DFT (r2SCAN) run on magnesium tetraphosphide (MgP4) (space group P21/c) finished: highest polar longitudinal frequency = 473 cm-1
r2SCAN and r2SCAN+rVV10 run on ordered Ba0.5Sr0.5AgP (space group P-3m1) finished: highest polar longitudinal frequency = 271 cm-1
DFT (r2SCAN) run on LaInTeO6 (space group P-31c) finished: highest polar longitudinal frequency = 708 cm-1
r2SCAN and r2SCAN+rVV10 run on LiGaN4H8 (space group P21) finished: highest polar longitudinal frequency = 3569 cm-1
DFT (r2SCAN) run on Sn2RuNiNb2 (space group I-42d) finished: highest polar longitudinal frequency = 279 cm-1
r2SCAN and r2SCAN+rVV10 run on SrP (space group P-62m) finished: highest polar longitudinal frequency = 276 cm-1
r2SCAN and r2SCAN+rVV10 run on ordered Hg0.2Cd0.8Se (space group R3m) finished: highest polar longitudinal frequency = 202 cm-1
r2SCAN+U and HSE06 run on YFe(AsO4)2 (space group I-4m2) finished: highest polar longitudinal frequency = 970 cm-1
r2SCAN and r2SCAN+rVV10 run on MgSrBaSb2 (space group Cmc21) finished: highest polar longitudinal frequency = 261 cm-1
DFT (r2SCAN) run on PtNa2H4 (space group I4/mmm) finished: highest polar longitudinal frequency = 1818 cm-1
r2SCAN+U and HSE06 run on V4MgO8 (space group Pm) finished: highest polar longitudinal frequency = 797 cm-1
r2SCAN and r2SCAN+rVV10 run on tetrapotassium decachloro-μ-oxodiruthenate (K4Ru2OCl10) (space group I4/mmm) finished: highest polar longitudinal frequency = 958 cm-1